Relaxed structures from a DFT study of the etch step CH3Cl(g) → CH3 (on 1 P) + Cl (on 1 In) (CH3Cl breaking its C-Cl bond) on bare InP(110)

They can include metastable forms and reference structures, such as a clean host or a free molecule. Learned potentials proposed many of the starting structures, and made any amorphous part.

A slab (CClH3In30P30), relaxed in r2SCAN+rVV10 with the first 24 atoms held:
65
Lattice="12.4857 0 0 0 11.7716 0 0 0 25" pbc="T T F"
P 2.082 1.655 6
P 6.243 1.657 6.001
P 10.404 1.655 6
P 2.081 7.543 6.002
P 6.243 7.545 6.001
P 10.405 7.543 6.002
In 0 0.414 6.651
In 4.163 0.413 6.651
In 8.323 0.413 6.651
In 0 6.3 6.651
In 4.162 6.301 6.651
In 8.323 6.301 6.651
In 2.083 2.927 8.23
In 6.243 2.928 8.231
In 10.403 2.927 8.23
In 2.08 8.813 8.234
In 6.243 8.815 8.232
In 10.406 8.813 8.234
P 0 4.403 8.308
P 4.162 4.407 8.311
P 8.323 4.407 8.311
P 0 10.293 8.313
P 4.161 10.292 8.313
P 8.325 10.292 8.313
In 0.003 0.011 10.392
In 4.16 0.011 10.393
In 8.321 0.011 10.39
P 2.081 1.511 10.389
P 6.241 1.509 10.39
P 10.405 1.506 10.388
In 0.001 5.894 10.386
In 4.161 5.894 10.392
In 8.324 5.897 10.388
P 2.081 7.394 10.391
P 6.242 7.393 10.39
P 10.406 7.394 10.391
In 10.409 2.931 12.54
P 0.006 4.403 12.462
P 4.158 4.406 12.473
P 8.32 4.396 12.458
In 2.088 8.82 12.544
In 6.231 8.82 12.54
In 10.407 8.818 12.544
P 0.002 10.295 12.473
P 4.161 10.304 12.465
P 8.322 10.29 12.471
In 2.085 2.914 12.557
In 6.233 2.921 12.552
In 0.01 0.421 14.132
In 8.332 0.427 14.114
In 4.15 6.303 14.129
In 8.334 6.289 14.11
In 12.483 6.298 14.117
In 4.163 0.338 14.238
P 2.085 1.659 14.782
P 6.25 1.655 14.776
P 10.409 1.661 14.774
P 2.071 7.546 14.779
P 6.25 7.524 14.763
P 10.403 7.539 14.775
Cl 4.145 10.388 16.471
H 6.434 9.841 16.568
H 6.116 11.536 17.108
C 5.802 10.498 17.162
H 5.73 10.152 18.188

A slab (CClH3In30P30), relaxed in r2SCAN+rVV10 with the first 24 atoms held:
65
Lattice="12.4857 0 0 0 11.7716 0 0 0 25" pbc="T T F"
P 2.082 1.655 6
P 6.243 1.657 6.001
P 10.404 1.655 6
P 2.081 7.543 6.002
P 6.243 7.545 6.001
P 10.405 7.543 6.002
In 0 0.414 6.651
In 4.163 0.413 6.651
In 8.323 0.413 6.651
In 0 6.3 6.651
In 4.162 6.301 6.651
In 8.323 6.301 6.651
In 2.083 2.927 8.23
In 6.243 2.928 8.231
In 10.403 2.927 8.23
In 2.08 8.813 8.234
In 6.243 8.815 8.232
In 10.406 8.813 8.234
P 0 4.403 8.308
P 4.162 4.407 8.311
P 8.323 4.407 8.311
P 0 10.293 8.313
P 4.161 10.292 8.313
P 8.325 10.292 8.313
In 0.002 0.012 10.39
In 4.163 0.011 10.393
In 8.321 0.01 10.392
P 2.083 1.51 10.39
P 6.243 1.51 10.389
P 10.404 1.507 10.389
In 0 5.894 10.385
In 4.162 5.895 10.391
In 8.322 5.897 10.388
P 2.08 7.393 10.392
P 6.242 7.395 10.39
P 10.405 7.394 10.391
In 10.4 2.932 12.54
P 0.004 4.397 12.458
P 4.166 4.406 12.472
P 8.318 4.404 12.462
In 2.092 8.821 12.544
In 6.235 8.821 12.544
In 10.403 8.817 12.544
P 0.001 10.291 12.47
P 4.163 10.304 12.464
P 8.322 10.295 12.474
In 2.091 2.921 12.552
In 6.239 2.914 12.556
In 8.313 0.422 14.132
In 12.475 0.427 14.114
In 4.173 6.302 14.129
In 8.326 6.298 14.118
In 12.477 6.289 14.111
In 4.16 0.338 14.236
P 2.073 1.654 14.776
P 6.238 1.66 14.782
P 10.399 1.663 14.775
P 2.074 7.524 14.766
P 6.252 7.546 14.778
P 10.407 7.539 14.776
Cl 4.178 10.377 16.459
H 1.912 9.785 16.701
H 2.193 11.54 17.019
C 2.541 10.525 17.191
H 2.655 10.316 18.249
